Calculated properties

With MS2, we obtain for AsCd3P in Cmme an average DOS within approximately ±0.2 eV of the Fermi level of 0.133 states/eV per atom.
With DFT-PBEsol, we obtain for Cu3O5Sr2 in Immm an average DOS within approximately ±0.2 eV of the Fermi level of 0.486 states/eV per atom.
With DFT-PBEsol, we obtain for Co2GeNiSi in P-6m2 (+3% biaxial strain in the (0001) plane) an average DOS within approximately ±0.2 eV of the Fermi level of 1.073 states/eV per atom.
With DFT-PBE, we obtain for KO2Sm in P6_3/mmc an average DOS within approximately ±0.2 eV of the Fermi level of 1.297 states/eV per atom, a spin polarization near EF of 94.62 % and a maximum site-projected spin moment of 5.048 Bohr magnetons.